First-principles data

Compound; Symmetry; Case; Functional; Result
Ge3Si; Cm; Sb substituting for Ge (site 2 of 6), 1 in 24; PBE; "lattice parameter along the a axis 14.96 Å; cell parameter along the b axis 4.047 Å; unit-cell parameter c 7.010 Å; average distance from the dopant site to its 4 nearest neighbors 2.642 Å; ΔV_atom/V_atom 2.100 %"
GePb; F4̄3m, no. 216; point defect Sb(Ge), 1 of 16 replaced; PBE; "lattice parameter along the a axis 6.480 Å; average distance from the dopant site to its 4 nearest neighbors 2.985 Å; ΔV_atom/V_atom 1.905 %"
AlGa₂N₃; I4̄m2, no. 119; point defect S(N) (next to 4 Ga), 1 of 15 replaced; PBEsol; "lattice parameter along the a axis 3.195 Å; unit-cell parameter c 13.55 Å; average distance from the dopant site to its 4 nearest neighbors 2.275 Å; ΔV_atom/V_atom 4.213 %"
C₄GeSi₃Sn₂; Cm, no. 8; -; r2SCAN; "lattice parameter along the a axis 5.926 Å; cell parameter along the b axis 3.426 Å; unit-cell parameter c 14.43 Å"